First-principles data

Q: What does ωB97M-V//ωB97X-D3(BJ) give for gaseous CoCl2(NCMe) (name: (acetonitrile)dichlorocobalt)?
A: The cobalt 3d content of the orbital vacated by vertical electron removal is 79 %, the chlorine 3p content of the orbital vacated by vertical electron removal is 16 %, the cobalt 4s content of the orbital vacated by vertical electron removal is 4 % and the root-mean-square orbital radius r$_{rms}$ of the electron removed by vertical ionization is 1.2 Å.

Task: estimate the rev-vdW-DF2 result for CH$_{2}$NH$_{2}$* → CHNH$_{2}$* + H* on the Si-terminated tetragonal MoSi$_{2}$(112) surface (remark: not checked against measurements; the surface itself rearranges).
Answer: reaction energy with each species adsorbed separately 0.31 eV